With r2SCAN+rVV10, we obtain for an m-ZrO2 (001) slab in vacuum (P21/c, 6 cation layers) (p(2×1) cell, clean slab) (remark: not checked against measurements) a mean bond length in cation layer 1 (counted from the surface, mean of both faces) of 2.053 Å, a mean bond length in cation layer 2 (counted from the surface, mean of both faces) of 2.141 Å and a mean bond length in cation layer 3 (counted from the surface, mean of both faces) of 2.145 Å.

Calculations on a substrate-free Hf0.5Zr0.5O2 film 6 cation layers thick, cut parallel to the (001) plane of the tetragonal P42/nmc crystal (indexing cell: 3.6 × 3.6 × 5.2 Å, cation order: alternating Hf/Zr planes, H2O coverage: 2 per 26 Å² cell on each face) with r2SCAN+rVV10 (remark: not checked against measurements; it may have no barrier to the lower form; only metastable) yield a mean bond length in cation layer 1 (counted from the surface, mean of both faces) of 2.123 Å, a mean bond length in cation layer 2 (counted from the surface, mean of both faces) of 2.121 Å and a mean bond length in cation layer 3 (counted from the surface, mean of both faces) of 2.127 Å.

Calculations on a substrate-free HfO2 film 5 cation layers thick, cut parallel to the (101) plane of the tetragonal P42/nmc crystal (indexed in a 3.6 × 3.6 × 5.2 Å basis, double-sided replacement of oxygen with NH, 4 per side per 45 Å² cell) with r2SCAN+rVV10 (remark: not checked against measurements; it may have no barrier to the lower form; only metastable) yield a mean bond length in cation layer 1 (counted from the surface, mean of both faces) of 2.210 Å, a mean bond length in cation layer 2 (counted from the surface, mean of both faces) of 2.155 Å and a mean bond length in cation layer 3 (counted from the surface, mean of both faces) of 2.153 Å.

Calculations on a free-standing brookite TiO2(001) slab with 7 cation layers (indices based on a 9.2 × 5.4 × 5.1 Å unit cell, bare surfaces) with r2SCAN+rVV10 (remark: not checked against measurements) yield a mean bond length in cation layer 1 (counted from the surface, mean of both faces) of 1.836 Å, a mean bond length in cation layer 2 (counted from the surface, mean of both faces) of 1.915 Å, a mean bond length in cation layer 3 (counted from the surface, mean of both faces) of 1.942 Å and a mean bond length in cation layer 4 (counted from the surface, mean of both faces) of 1.942 Å.

With r2SCAN+rVV10, we obtain for the 3-cation-layer free-standing (0001) slab of hexagonal wurtzite GaN (P63mc) (2×2 supercell, 3 F⁻ adsorbed on the positive surface and as many H⁺ on the negative surface per 35 Å² cell) (remark: not checked against measurements) a mean bond length in cation layer 1 (counted from the polarization's positive face) of 1.981 Å, a mean bond length in cation layer 2 (counted from the polarization's positive face) of 1.951 Å and a mean bond length in cation layer 3 (counted from the polarization's positive face) of 1.937 Å.